Computed values

| Compound | System | Method | Remark | Distance from the attacked Si to the leaving O [Å] | Distance from the attacked Si to the molecule's S [Å] | Distance from the molecule's S to the transferred H [Å] | Distance from the leaving O to the transferred H [Å] |
|---|---|---|---|---|---|---|---|
| fluorosilicate glass (SiOF) with 7% F (modelled as Si36F8O68) | reaction Si-O + H2S → Si-SH + H-O of one molecule with one Si-O bond, at one 1.63 Å bond picked for a low transition state, with the attacked Si bonded to 4 O, and the leaving O to 2 Si at an angle of 132° to the bond, at the transition state | r2SCAN+rVV10 | the glass is a bond-switching model; the highest of 2 saddles | 2.35 | 2.21 | 2.45 | 0.97 |